SOGGA run on indium(II) telluride in Fm-3m, Ag-for-In substitution, on 1 of 16 sublattice sites finished: energy of substitution = 0.21 eV
r2SCAN run on CuAuLi8 in I41/a finished: formation enthalpy = -0.13 eV per atom
HSE12s run on Al2AuAg7Sb in Cm finished: average DOS within approximately ±0.4 eV of the Fermi level = 0.251 states/eV per atom
PET-MAD-S 1.6 (machine-learned potential) run on Cs5KH4F2 in C2/m finished: formation enthalpy = -1.11 eV per atom